Computed values

Q: What does PBEsol+DMFT give for orthorhombic CrV2TiN4 [Cmmm]?
A: The theoretical VBM–CBM gap is 0.0 eV.